BEEF-vdW gives Ti substituting for Ta in K4Ta3BiO12 (space group Im-3m) (1 in 6) a substitution energy of 2.13 eV.
GGA-PBEsol predicts that neutral antisite Zr on the Si sublattice (Zr$_\text{Si}$) (site 2 of 3) in tetragonal Zr$_{2}$PtNi$_{3}$Si$_{4}$ (space group P$\bar{4}$m2) (40-atom cell) has a density of states within about 0.4 eV of the Fermi energy of 0.496 states/eV per atom.
r²SCAN gives the tetragonal Fe$_{4}$Co$_{3}$Pd (100) surface (space group I4/mmm) (7.7 Å film) a surface formation energy of 2.24 J m⁻².
MACE-MPA-0 (machine-learned potential) gives the tetragonal Co$_{2}$NiCu$_{2}$ (110) surface (space group I4mm) (6.9 Å film) a surface formation energy of 1.90 J m⁻².
r²SCAN gives Ni substituting for Ag in LaAg4Zn (space group F-43m) (1 in 16) a substitution energy of 0.34 eV.
optPBE-vdW predicts that a substitutional vanadium impurity at the Zn site in rock-salt ZnO (space group Fm$\bar{3}$m) (6.25% V) (remark: doubtful: the moment doesn't fit the electron count, so bands are partly filled on this k-mesh) has a net μ$_{spin}$ per cell of 2.594 Bohr magnetons and a highest spin moment of any atom of 2.310 Bohr magnetons.
r²SCAN predicts that a substitutional Al impurity at the Ga site (Al$_\text{Ga}$) in monoclinic Ti$_{3}$Zn$_{2}$Ga (space group C2/m) (1 in 6) has a unit-cell edge length a of 3.995 Å, a unit-cell edge length b of 11.97 Å, a c of 3.839 Å, a mean distance between the dopant and its 12 nearest neighbours of 2.794 Å and a volume change per atom of 0.236 %.
r²SCAN predicts that Fe substituting for Si (site 3 of 3) in SrSiO3 (space group P-1) (1 in 6) has a net μ$_{spin}$ per cell of 4 Bohr magnetons and a highest spin moment of any atom of 2.984 Bohr magnetons.
GGA-PBEsol gives the rhombohedral YNi$_{2}$In (11$\bar{2}$0) surface (space group R$\bar{3}$m) (6.6 Å film) a density of states within about 0.2 eV of the Fermi energy of 0.756 states/eV per atom.
HSE predicts that a neutral Mg-site vacancy (V$_\text{Mg}$) (next to 10 Mg) in triclinic SrMg$_{11}$Ni (space group P$\bar{1}$) (26-atom cell) has a density of states within about 0.4 eV of the Fermi energy of 0.441 states/eV per atom.
HSE predicts that the (001) surface of HfCoSi (space group Pnma) (3.5 Å film) (remark: doubtful: it includes the strain energy of another functional's geometry) has a surface formation energy of 2.64 J m⁻².
r²SCAN gives a neutral In-on-Ga antisite (site 4 of 4) in InGa7P8 (space group Amm2) (32-atom cell, from the pure elements) a formation energy of 0.66 eV.
LDA gives neutral antisite P on the Ge sublattice (P$_\text{Ge}$) in monoclinic PbGeP$_{2}$O$_{8}$ (space group C2/c) (48-atom cell, from the pure elements) (remark: doubtful: it includes the strain energy of another functional's geometry) a formation energy of 1.74 eV.
HSE06+D3 gives Bi4STe2Se3 (space group Cm) an alloy formation enthalpy from the Cm parent compounds Bi$_{4}$STe$_{5}$ and Bi$_{4}$SSe$_{5}$ of 12.11 meV atom⁻¹.
HSE predicts that orthorhombic PbO$_{2}$ (space group Pnnm) has a calculated largest energy gap near the Fermi level of 0.406 eV and a calculated E$_{LUMO}$ − E$_{HOMO}$ of 0.406 eV. Experimentally, PbO2 (β, P42/mnm) has an optical gap of 1.7 eV.
r²SCAN+SOC gives a neutral Hf-site vacancy (V$_\text{Hf}$) (site 3 of 3) in monoclinic Hf$_{3}$Nb$_{3}$TiC$_{7}$ (space group Cm) (42-atom cell) a density of states within about 0.4 eV of the Fermi energy of 0.255 states/eV per atom.